{"formula": "trigonal CdMgSTe", "sg": "#156", "case": "ε_[0001] = -0.5%, uniaxial", "xc": "DFT-PBEsol", "volume [Å³ per atom]": 28}
{"formula": "tetragonal ordered Sc₀.₅Al₀.₅N", "sg": "#115", "case": "(001) in-plane biaxial strain of +2%", "xc": "DFT-PBEsol", "lowest Γ-point phonon frequency excluding acoustic modes (imaginary reported as negative) [cm^-1]": 281.7, "lattice thermal conductivity at 300 K, averaged over x, y and z [W/m·K]": 75.37, "phonon thermal conductivity κ_ph in the plane normal to c at 300 K [W/m·K]": 85.76, "κ_L along the c axis at 300 K [W/m·K]": 54.59, "mean κ_lat of the monoisotopic crystal at T = 300 K [W/m·K]": 75.42}
{"formula": "rhombohedral AlLaO₃", "sg": "#167", "experimental value": "static permittivity 23.7 (rhombohedral, polycrystal, orientational average, capacitance)", "xc": "DFT-PBEsol", "static ε_r": 27}
{"formula": "tetragonal Zn₂HfGe", "sg": "#123", "xc": "SCAN+rVV10", "calculated band gap E_g [eV]": 0.0}